| formula | space group | case | theory | remark | result |
|---|---|---|---|---|---|
| HfS3 | P21/m | nanosheet, 3L | r²SCAN+D3(BJ) | - | mean distance to the nearest neighbour 2.321 Å; height between the outermost atoms 23.62 Å; mean spacing of the layers 8.884 Å |
| ordered AlSe0.5S0.5 | P3m1 | nanosheet, 1 ML | PBE+D3(BJ) | - | mean distance to the nearest neighbour 2.384 Å; height between the outermost atoms 4.820 Å; lattice constant a 3.638 Å |
| O3-NaTiO2(11-20) slab | - | thickness t = 7.5 Å | DFT-PBE | - | mean distance to the nearest neighbour 2.056 Å; distance between the film's outermost nuclei 6.544 Å; shortest distance between two atoms 1.906 Å |
| InTe(10-10) slab | P63/mmc | thickness t = 15.0 Å | DFT-PBE | - | mean distance to the nearest neighbour 3.093 Å; distance between the film's outermost nuclei 13.63 Å; shortest distance between two atoms 3.047 Å |
| Sb2Ge3O9 | P63/m | sheet, 2 layers | r²SCAN+D3(BJ) | - | mean distance to the nearest neighbour 1.776 Å; height between the outermost atoms 9.682 Å; mean spacing of the layers 4.771 Å |
| NaPb(110) slab | P4/mmm | thickness t = 11.9 Å | DFT-PBEsol | - | mean distance to the nearest neighbour 3.261 Å; distance between the film's outermost nuclei 9.957 Å; shortest distance between two atoms 3.146 Å |
| rock-salt NaBr | Fm-3m | (001) surface, 6.0 Å film | DFT-PBE | doubtful | mean distance to the nearest neighbour 2.955 Å; shortest distance between two atoms 2.955 Å |
| graphite (C) | P63/mmc | nanosheet, 4L | rev-vdW-DF2 | - | mean distance to the nearest neighbour 1.424 Å; height between the outermost atoms 9.967 Å; mean spacing of the layers 3.322 Å |
| ordered Hf0.5Zr0.5O2(010) slab | Pc | thickness t = 5.0 Å | DFT-PBEsol | - | mean distance to the nearest neighbour 1.999 Å; distance between the film's outermost nuclei 4.195 Å; shortest distance between two atoms 1.947 Å |
| Li2TaSbO6(11-20) slab | R-3 | thickness t = 7.8 Å | DFT-PBE | - | mean distance to the nearest neighbour 1.925 Å; distance between the film's outermost nuclei 7.459 Å; shortest distance between two atoms 1.806 Å |
| FeCo2Ni3(100) slab | C2/m | thickness t = 4.0 Å | DFT-PBEsol | - | mean distance to the nearest neighbour 2.375 Å; distance between the film's outermost nuclei 2.058 Å; shortest distance between two atoms 2.361 Å |
| CoB(100) slab | Pnma | thickness t = 10.2 Å | DFT-PBEsol | - | mean distance to the nearest neighbour 1.933 Å; distance between the film's outermost nuclei 9.131 Å; shortest distance between two atoms 1.807 Å |
| NiSe | P4/nmm | nanosheet, 2L | PBE+D3(BJ) | - | mean distance to the nearest neighbour 2.352 Å; height between the outermost atoms 8.176 Å; mean spacing of the layers 5.133 Å |
| MgV2O6(010) slab | C2/m | thickness t = 6.9 Å | DFT-PBE | - | mean distance to the nearest neighbour 1.725 Å; distance between the film's outermost nuclei 5.874 Å; shortest distance between two atoms 1.660 Å |
| Si5C | - | (11-20) film, about 7 Å thick ({110} on the underlying cubic axes), with Ge for the outermost Si | DFT-PBE | - | mean distance to the nearest neighbour 2.122 Å; height between the outermost atoms 6.768 Å; distance from a replaced site to the nearest atom of the rest of the film 2.428 Å |
| HfSSe | C2/m | sheet, 2 layers | PBE+D3(BJ) | - | mean distance to the nearest neighbour 2.581 Å; height between the outermost atoms 9.264 Å; mean spacing of the layers 6.001 Å |
| HfZrCN | Pmn21 | (100) surface, 9.7 Å film | DFT-PBE | - | mean distance to the nearest neighbour 2.187 Å; distance between the film's outermost nuclei 8.011 Å; shortest distance between two atoms 2.059 Å |
| ordered Ga0.5Al0.5N(11-20) slab | P3m1 | thickness t = 7.9 Å | DFT-PBE | - | mean distance to the nearest neighbour 1.875 Å; distance between the film's outermost nuclei 6.510 Å; shortest distance between two atoms 1.784 Å |
| MgZnSSe | P3m1 | (11-20) surface, 6.1 Å film | DFT-PBE | - | mean distance to the nearest neighbour 2.366 Å; distance between the film's outermost nuclei 4.365 Å; shortest distance between two atoms 2.262 Å |
| TaNbN2 | - | (010) film, about 12 Å thick (on the ordered crystal's own axes), with P for the outermost N | DFT-PBE | - | mean distance to the nearest neighbour 2.083 Å; height between the outermost atoms 11.42 Å; distance from a replaced site to the nearest atom of the rest of the film 2.417 Å |
| BaSrRuO4 | I4mm | (100) surface, 5.8 Å film | DFT-PBEsol | - | mean distance to the nearest neighbour 2.165 Å; distance between the film's outermost nuclei 4.240 Å; shortest distance between two atoms 1.944 Å |
| TaP | P-6m2 | (11-20) surface, 6.6 Å film | DFT-PBEsol | - | mean distance to the nearest neighbour 2.460 Å; distance between the film's outermost nuclei 5.097 Å; shortest distance between two atoms 2.437 Å |
| ordered Sc0.5Ga0.5N(010) slab | Pmc21 | thickness t = 17.8 Å | DFT-PBEsol | - | mean distance to the nearest neighbour 1.976 Å; distance between the film's outermost nuclei 15.61 Å; shortest distance between two atoms 1.934 Å |
| TiBi2AlO6 | R-3 | (11-20) surface, 5.5 Å film | DFT-PBEsol | - | mean distance to the nearest neighbour 1.888 Å; distance between the film's outermost nuclei 4.815 Å; shortest distance between two atoms 1.715 Å |